compound & space group & theory & result \\
\hline
Ba2SmBiO6 (barium samarium bismuth oxide) & R-3, No. 148 & r²SCAN shifted to the HSE06 gap & refractive index at 589 nm (across c) 2.10; refractive index at 589 nm (along c) 2.07 \\
K2TeClF5 & P21/c & r²SCAN shifted to the HSE06 gap & refractive index at 589 nm (perpendicular to the bc plane) 1.52; refractive index at 589 nm (along b) 1.57; refractive index at 589 nm (along c) 1.60 \\
Na3Tl(PO4)2 & C2/m, No. 12 & r²SCAN shifted to the HSE06 gap & refractive index at 589 nm (at 33° from c) 1.71; refractive index at 589 nm (along b) 1.73; refractive index at 589 nm (at 32° from a) 1.78 \\
Zn2SnSe4 & I-42m & r²SCAN+rVV10 shifted to the HSE06 gap & refractive index at 589 nm (across c) 3.08; refractive index at 589 nm (along c) 3.00 \\
MnS6Br2 & C2/m, No. 12 & r²SCAN+rVV10 shifted to the HSE06 gap & refractive index at 589 nm (nearly perpendicular to the ab plane) 2.18; refractive index at 589 nm (at 4° from a) 2.48; refractive index at 589 nm (along b) 2.55 \\
C12H14Cl2N2O8 & P-1, No. 2 & r²SCAN+rVV10 shifted to the HSE06 gap & refractive index at 589 nm (at 30° from b) 1.54; refractive index at 589 nm (at 27° from a) 1.77; refractive index at 589 nm (at 18° from c) 1.80 \\
Cu3VTe2S2 & Cmm2, No. 35 & r²SCAN shifted to the HSE06 gap & refractive index at 589 nm (along a) 4.84; refractive index at 589 nm (along b) 4.20; refractive index at 589 nm (along c) 4.46 \\
NaCeAgSe3 (sodium cerium silver selenide) & P21/m, No. 11 & r²SCAN+rVV10 shifted to the HSE06 gap & refractive index at 589 nm (at 14° from c) 3.08; refractive index at 589 nm (at 27° from a) 3.50; refractive index at 589 nm (along b) 3.58 \\
AuAsSe4 & P-1, No. 2 & r²SCAN+rVV10 shifted to the HSE06 gap & refractive index at 589 nm (at 38° from b) 3.16; refractive index at 589 nm (at 46° from a) 3.73; refractive index at 589 nm (at 45° from a) 4.91 \\
SrAu2O2 (strontium gold oxide) & I41/amd, No. 141 & r²SCAN shifted to the HSE06 gap + spin-orbit coupling & refractive index at 589 nm (across c) 2.90; refractive index at 589 nm (along c) 2.75 \\
BiThNSe2 & P4/nmm & r²SCAN+rVV10 shifted to the HSE06 gap & refractive index at 589 nm (across c) 3.53; refractive index at 589 nm (along c) 3.65 \\
CuScSnSe3 (copper scandium tin selenide) & P21/m, No. 11 & r²SCAN shifted to the HSE06 gap & refractive index at 589 nm (at 53° from a) 3.76; refractive index at 589 nm (at 36° from c) 3.92; refractive index at 589 nm (along b) 4.01 \\
Tl2BiCuCl6 (thallium bismuth copper chloride) & I4mm, No. 107 & r²SCAN shifted to the HSE06 gap + spin-orbit coupling & refractive index at 589 nm (across c) 3.07; refractive index at 589 nm (along c) 3.04 \\
CuCr(NH3)4O4 & C2/c & r²SCAN+rVV10 shifted to the HSE06 gap & refractive index at 589 nm (at 54° from c) 1.83; refractive index at 589 nm (along b) 1.87; refractive index at 589 nm (at 35° from a) 1.90 \\
Rb2Pa2O5F2 & I4/mmm, No. 139 & r²SCAN shifted to the HSE06 gap & refractive index at 589 nm (across c) 1.81; refractive index at 589 nm (along c) 1.72 \\
K2As (potassium arsenide) & R-3m, No. 166 & r²SCAN+rVV10 shifted to the HSE06 gap & refractive index at 589 nm (across c) 2.22; refractive index at 589 nm (along c) 3.36 \\
SrDy2S4 (strontium dysprosium sulfide) & Pnma, No. 62 & r²SCAN shifted to the HSE06 gap & refractive index at 589 nm (along a) 2.42; refractive index at 589 nm (along b) 2.48; refractive index at 589 nm (along c) 2.47 \\
MgFeF4 (magnesium iron fluoride) & Cmmm, No. 65 & r²SCAN+U shifted to the HSE06 gap & refractive index at 589 nm (along a) 1.46; refractive index at 589 nm (along b) 1.46; refractive index at 589 nm (along c) 1.48 \\
Ba2ZnSi2O7 & C2/c, No. 15 & r²SCAN shifted to the HSE06 gap & refractive index at 589 nm (at 47° from a) 1.71; refractive index at 589 nm (at 26° from c) 1.72; refractive index at 589 nm (along b) 1.73 \\
Cs3Ca2PaS6 (cesium calcium protactinium sulfide) & C2/m, No. 12 & r²SCAN+rVV10 shifted to the HSE06 gap & refractive index at 589 nm (perpendicular to the ab plane) 2.16; refractive index at 589 nm (along a) 2.19; refractive index at 589 nm (along b) 2.19 \\
tetragonal CsTcO4 & - & r²SCAN shifted to the HSE06 gap & refractive index at 589 nm (across c) 1.89; refractive index at 589 nm (along c) 1.88 \\
Mn9Al2Si8O24(OH)8 & P-1 & r²SCAN+U shifted to the HSE06 gap & refractive index at 589 nm (at 32° from c) 1.69; refractive index at 589 nm (at 48° from a) 1.69; refractive index at 589 nm (at 31° from b) 1.71 \\
V4OF11 & P-1 & r²SCAN+U shifted to the HSE06 gap & refractive index at 589 nm (at 43° from c) 1.66; refractive index at 589 nm (at 45° from a) 1.68; refractive index at 589 nm (at 42° from b) 1.97 \\
Rb3PuBr7 (rubidium plutonium bromide) & Cm, No. 8 & r²SCAN+rVV10 shifted to the HSE06 gap & refractive index at 589 nm (at 42° from a) 1.86; refractive index at 589 nm (along b) 1.94; refractive index at 589 nm (at 22° from c) 2.07 \\